Calculated properties

According to HSE06@PBE, GeSi$_{3}$ (No. 31) has a computed smallest direct gap of 1.190 eV.
At the DFT-LDA level, Ge$_{3}$N$_{4}$ (No. 220) (+2.4% uniaxial strain along [110]) shows a computed smallest direct gap of 1.759 eV.
At the GW (G0W0@PBE) level, 4H-GeC shows a computed smallest direct gap of 4.091 eV.
At the HSE06@PBE level, LiAuTe (Fddd) (+3% uniaxial strain along [010]) shows a computed smallest direct gap of 2.253 eV.
At the GGA-PBE level, Y$_{2}$CdZrO$_{6}$ (No. 14) shows a computed smallest direct gap of 1.999 eV.
According to HSE06@PBE, W$_{3}$MoSe$_{8}$ (No. 187) has a computed smallest direct gap of 1.899 eV.
According to r²SCAN, ScInO$_{3}$ (No. 8) has a computed smallest direct gap of 3.499 eV.
At the HSE06@PBE level, Li$_{5}$SbO$_{5}$ (No. 12) shows a computed smallest direct gap of 5.133 eV.